* AlGaMgO4 (R3m), (11-20) surface, 6.3 Å film: BLYP VBM depth below vacuum 5.90 eV